First-principles data

When an O atom (bonded to 1 In, 1 Ga and 1 Zn; 3.11 Å from the defect) at interstitial H (charge -1; as H on metal; nearest metals In at 1.8 Å, In at 1.9 Å, Ga at 3.1 Å, Ga at 3.2 Å and Zn at 3.4 Å) in a-InGaZnO4 is calculated with r²SCAN (remark: not checked against measurements; a learned potential made the glass; usually not the lowest form at this charge; includes a lasting rearrangement of the glass; without the cell's charged background, about 0.2 eV higher per unit of positive charge; with the core hole its sign may differ), the initial-state O 1s binding-energy shift (relative to its element's mean in the defect-free film) is -0.36 eV and the initial-state O 1s binding-energy shift (relative to the same atom without the defect) is 0.09 eV.